DFT results

PBE predicts that V6Ga2Si3 in Ibam has a largest spin moment on one atom of 0.000 μB.
PBEsol predicts that monoclinic Cs2Ni2Cl3I3 in Cm (ferromagnetic) has a largest spin moment on one atom of 1.374 μB.
PBE gives FePtGe2 in P21 (-1.2% biaxial strain in the (001) plane) a largest spin moment on one atom of 1.708 μB, an energy relative to the unstrained cell of 1.870 meV/atom and a mean in-plane stress, positive in tension of -1.667 GPa.
PBEsol predicts that tetragonal BeCuO2 in I-42d has a largest spin moment on one atom of 0.592 μB.